{"compound": "Ga6NP2As3", "space_group": "C2, monoclinic", "system": "neutral As interstitial, 36-atom simulation cell", "method": "HSE", "theoretical energy gap between occupied and unoccupied states [eV]": 0.000, "highest spin moment of any atom [Bohr magnetons]": 0.190}
{"compound": "CaCdC2O6", "space_group": "R-3", "system": "Ag substituting for Ca, 1 in 4", "method": "SCAN+rVV10", "remark": "doubtful: it includes the strain energy of another functional's geometry", "substitution energy [eV]": 8.03}
{"compound": "ThSe (thorium monoselenide)", "system": "(110) surface slab, ~10 Å thick, outermost Th replaced by La", "method": "v2-sregTM", "workfunction [eV]": 1.86}
{"compound": "CsRbTeSe", "space_group": "P3m1, trigonal", "system": "neutral Te interstitial, 36-atom simulation cell", "method": "HSE", "theoretical maximum gap around the Fermi energy [eV]": 1.377, "theoretical energy gap between occupied and unoccupied states [eV]": 1.377}
{"compound": "MgCr6P4", "space_group": "P-6m2", "system": "neutral Cr-on-P antisite (9-fold site), 33-atom cell", "method": "GGA-PBEsol", "average outward displacement of the defect's nearest neighbors [angstrom]": 0.008, "max. displacement of host atoms [angstrom]": 0.019}
{"compound": "Zr4Ti2NbBi", "space_group": "Amm2, orthorhombic", "method": "r²SCAN", "calculated density [g/cm³]": 7.459, "mean nearest-neighbor separation [angstrom]": 2.917, "a-axis length [angstrom]": 4.792, "cell parameter along the b axis [angstrom]": 6.915, "lattice parameter c [angstrom]": 10.25, "average bond length from Ti to its 10 closest atoms [angstrom]": 3.030}
{"compound": "Mg2MnNi3(10-10) surface", "space_group": "P63/mmc, hexagonal", "system": "4.2 Å thick", "method": "HISS", "theoretical electronic band gap [eV]": 0.00}
{"compound": "ZrS2Br2", "system": "neutral vacancy on the S sublattice (site 2 of 2) in a sheet, 30-atom simulation cell", "method": "HISS", "theoretical maximum gap around the Fermi energy [eV]": 2.945, "theoretical energy gap between occupied and unoccupied states [eV]": 2.945}
{"compound": "Sc3Pt4In(10-10) surface", "space_group": "R-3m, rhombohedral", "system": "5.3 Å thick", "method": "HSE", "DOS near EF (about ±0.2 eV) [states/eV per atom]": 0.390}
{"compound": "tetragonal CsAgCl2(100) surface", "system": "9.9 Å thick", "method": "GGA-PBEsol", "conduction band minimum below the vacuum level [eV]": 2.93}
{"compound": "Ir2ZnGa", "space_group": "Fm-3m, cubic", "system": "neutral antisite Ir on the Zn sublattice, 32-atom cell, chemical potentials of the pure elements", "method": "r2SCAN+SOC", "remark": "doubtful", "E_form [eV]": 1.80}
{"compound": "CoNi2Al2", "system": "(10-11) surface slab, ~9 Å thick, indexed on the ordered crystal's axes, outermost Al replaced by In", "method": "HSE", "remark": "doubtful", "workfunction [eV]": 3.99}
{"compound": "NbSe2IBr", "space_group": "P-1, triclinic", "system": "Cl on the I site, substitution level 1/6", "method": "MACE-MPA-0 (machine-learned potential)", "remark": "doubtful: it includes the strain energy of another functional's geometry", "substitution energy [eV]": -0.77}
{"compound": "HfZr2Ag(110) surface", "space_group": "P4/mmm, tetragonal", "system": "8.9 Å thick", "method": "HSE", "remark": "doubtful: it includes the strain energy of another functional's geometry", "surface energy [J/m^2]": 1.73}
{"compound": "LuNiAl2", "space_group": "Cmcm, orthorhombic", "method": "SevenNet-l3i5 (machine-learned potential)", "volume per atom [Å3/atom]": 17.1}
{"compound": "AgCd2GaSe4(100) surface", "space_group": "I-42m, tetragonal", "system": "15.0 Å thick", "method": "HSE", "surface energy [J/m^2]": 0.51}
{"compound": "Hf3NbRh12", "space_group": "Im-3m, cubic", "method": "TM", "remark": "doubtful: it includes the strain energy of another functional's geometry", "E_form [eV atom⁻¹]": -0.70}
{"compound": "Heusler FeCo2Ge", "system": "In on the Fe site, substitution level 1/8", "method": "r²SCAN", "substitution energy [eV]": 1.81}
{"compound": "FePt3Ni3", "space_group": "R3m", "system": "(11-20) surface, 5.3 Å film", "method": "r²SCAN", "surface energy [J/m^2]": 2.13}
{"compound": "VSnS3Te", "space_group": "P3m1, trigonal", "system": "neutral antisite S on the Te sublattice, 24-atom cell, chemical potentials of the pure elements", "method": "r²SCAN", "remark": "doubtful: it includes the strain energy of another functional's geometry", "E_form [eV]": -0.68}
{"compound": "SrCaAu2Zn2(11-20) surface", "space_group": "P-3m1, trigonal", "system": "11.3 Å thick", "method": "BEEF-vdW", "workfunction [eV]": 3.54}
{"compound": "HfTiSi2O8", "space_group": "Imm2, orthorhombic", "method": "SevenNet-0 (machine-learned potential)", "volume per atom [Å3/atom]": 9.8}
{"compound": "Pd6Ge2Sb", "space_group": "P-62m, hexagonal", "method": "GGA-PBEsol", "C33 [GPa]": 163.9, "C44 [GPa]": 67.62, "VRH Poisson's ratio": 0.372, "polycrystalline longitudinal sound velocity [km/s]": 4.591, "transverse acoustic velocity vT in polycrystalline form [km/s]": 2.073, "elastic Debye temperature θD [K]": 279.4}
{"compound": "PtNi2Cu5(100) surface", "space_group": "I4/mmm, tetragonal", "system": "5.4 Å thick", "method": "r²SCAN", "net spin moment [μ_B/atom]": 0.13}